Computed values

Calculations on the aqueous cleavage of the Si-N bond of Si(OH)3-N(CH3)2 (a cluster model of SiCN) by water (3 further explicit waters, in pure water, associative path) with ωB97M-V/C-PCM//B3LYP-D4 (remark: this method missed its lab check; the change with temperature is unreliable; ωB97M-V's Si-N barriers are far below those from measured etch rates) yield a log10 of the pseudo-first-order Eyring rate constant per bond in s⁻¹ at 80 °C in pure water of 4.6 and a log10 of the pseudo-first-order Eyring rate constant per bond in s⁻¹ at 160 °C in pure water of 4.3.

Calculations on gaseous Mo(NtBu)Br2 (name: dibromo(tert-butylimido)molybdenum) with binary-encounter-Bethe (BEB) theory on Hartree-Fock orbitals with an ωB97M-V threshold (remark: not checked against measurements; Hartree-Fock's electronic state may differ from DFT's) yield a k_iz (Maxwellian, T_e = 2 eV) of 6.4e-16 m³/s, a k_iz (Maxwellian, T_e = 3 eV) of 5.1e-15 m³/s, a k_iz (Maxwellian, T_e = 5 eV) of 3.3e-14 m³/s and a k_iz (Maxwellian, T_e = 10 eV) of 1.7e-13 m³/s.

Calculations on solute Al atoms in V2N (space group P-31m) (chemical-potential range limited by precipitation of the pure elements or by vacancies forming spontaneously, without other compounds as competing phases) with r2SCAN (remark: not checked against measurements) yield an equilibrium E_a for interstitial diffusion from the ground-state site, V-rich of 5.71 eV and an equilibrium E_a for interstitial diffusion from the ground-state site, N-rich of 7.35 eV.

Calculations on tricarbonyl(trimethylenemethane)ruthenium adsorbed on a full inhibitor layer of acetic acid (bound by AcOH + OH* → C2H3O2* + H2O; 3.9 per nm²) on a-Ta2O5 with an OH site density of 4.7 sites/nm² (1.27 nm² supercell, gas pressure 10 Pa) with transition-state theory on rev-vdW-DF2//r2SCAN+rVV10 (remark: not checked against measurements; one patch of a glass that a learned potential made; the slab has a lower form; with estimated vibrations) yield a log10 of the equilibrium site occupancy (fraction of sites) by the intact molecule at 250 °C, neglecting reactions of -8.2.

With ωB97M-V//ωB97X-D3(BJ), we obtain for the GeBr2I + I channel of gas-phase GeBr2I2 dissociation (remark: not checked against measurements) a bond dissociation energy (BDE) at 0 K of 2.27 eV.

Calculations on Al-site Tc in 2H-AlN (most favourable atomic arrangement for each defect charge) with r2SCAN (remark: not checked against measurements) yield a defect relaxation volume in charge state +1 at E_F = E_VBM of 4.2 Å³, a relaxation volume of the defect with charge +1, electron chemical potential at the CBM of 10.9 Å³, a ∂E^f/∂ε_biax, (001) plane, tensile ε > 0, q = +1, E_F = VBM of -50 meV/%, a minimum ∂E_form/∂ε over orientations, uniaxial tension along [100] with lateral relaxation, charge state +1, Fermi level at E_v of -23 meV/% and a formation energy change per unit tensile strain under [100] uniaxial stress, highest value over orientations, q = +1, E_F at the valence band maximum of -7 meV/%.

Calculations on protonation of adsorbed acac by CH3OH* to form Hacac* and CH3O* on Co(0001) (Hacac: acetylacetone (enol), acac: acetylacetonate) with r2SCAN+rVV10//rev-vdW-DF2 (remark: not checked against measurements) yield a ΔE of reaction with adsorbates at infinite separation of -0.07 eV.

With PBE0-D3(BJ) on r2SCAN+rVV10 geometries, we obtain for one triplet O2 molecule in P2O5-SiO2 glass with an atomic ratio Si:P of 8:1 (model composition Si32P4O74) (at the diffusion bottleneck of one model cell, within a ring of 9 silicon, 1 phosphorus and 10 oxygen atoms, centred 2.18 Å from the nearest atom of the undistorted glass, with a closest contact of 2.55 Å between O and O) (remark: not checked against measurements; the glass is a bond-switching model; the search can miss sites where the gas takes an electron or reacts) a percolation barrier for permeation through the glass, measured from the free gas of 0.77 eV and an E_TS − E_min for diffusion (TS: highest point of the easiest path through the glass, min: lowest-energy site) of 0.95 eV.

With rev-vdW-DF2 with spin-orbit coupling, we obtain for a bilayer of α-In2Se3 (fourfold side up) on α-In2Se3 (fourfold side down) in AbBcA BaCcB stacking (sites lettered from the bottom, anions in capitals, doped by two symmetric gates, carriers at 300 K, atoms held fixed, steps are vacuum above minus below, each extrapolated to the plane midway between the outermost atoms) (remark: the same calculation in r2SCAN+rVV10 missed its lab check) a potential jump when doped with 3×10¹³ h⁺/cm² of 20.7 mV, a potential jump when doped with 1×10¹³ h⁺/cm² of 27.2 mV, a potential jump when doped with 0.3×10¹³ h⁺/cm² of 30.7 mV, a potential step at zero carrier density of 32.6 mV, a potential jump when doped with 0.3×10¹³ e⁻/cm² of 31.4 mV and a potential jump when doped with 1×10¹³ e⁻/cm² of 28.2 mV.

With r2SCAN+rVV10//rev-vdW-DF2, we obtain for the splitting of branched (star) C4* into C* and CCC* on NbSi2(10-12) terminated by Si atoms (star-C4: three bare carbon atoms around a fourth) (remark: not checked against measurements; the surface itself rearranges) a ΔE of reaction with adsorbates at infinite separation of 0.18 eV.

With ωB97X-D3(BJ), we obtain for gaseous W(CO)5(NH3) (name: amminepentacarbonyltungsten) a length of the shortest bond between central W and ligand C of 1.984 angstrom, a largest W–C separation between centre and ligand of 2.056 angstrom, a distance between W and N of 2.344 angstrom, a C-W-C bond angle (min.) of 89 °, a maximum bond angle θ(C-W-C) of 178 ° and a minimum bond angle θ(C–W–N) of 91 °.

Calculations on a shorted MIM capacitor with a wurtzite AlN(0001) dielectric and Pt(111) electrodes (8 cation layers, mismatch taken up by straining the fcc Pt, abrupt interfaces, no domain walls, layers counted from the electrode the polarization points away from) with r2SCAN+rVV10 (remark: not checked against measurements; an electrode reconstructed) yield a Bader charge averaged over the cations in cation plane 7 of 2.40 e and a Bader charge averaged over the cations in cation plane 8 of 2.35 e.